DFT results

formula  symmetry  method  result
CsCl-type LiAg  Pm-3m  DFT-r2SCAN  abs. cross section per particle volume (small sphere in water, 400–700 nm) 15 μm²/μm³; abs. cross section per particle volume (small sphere in water, 700–1350 nm) 1.5 μm²/μm³
manganese mononitride  #216  DFT-r2SCAN  Mn 3d electron count per atom (filled states) 5.2; barycentre of the filled part of the Mn 3d band referenced to the Fermi energy -3.41 eV; N 2p electron count per atom (filled states) 4.3; barycentre of the filled part of the N 2p band referenced to the Fermi energy -4.96 eV